According to HSE06 hybrid DFT, MgRhCoSi (F-43m) has a computed band gap of 0.00 eV.

According to r²SCAN+rVV10, h-ditungsten trinitride has a computed band gap of 0.00 eV.

According to r2SCAN meta-GGA, the (11-20) surface of In<sub>2</sub>Ga<sub>3</sub>PSb<sub>4</sub> (R3m, No. 160) (8.7 Å film) has a computed band gap of 1.06 eV.

At the r2SCAN meta-GGA level, the (110) surface of Ti2TaNb8 (C2/m) (8.6 Å film) shows a computed band gap of 0.00 eV.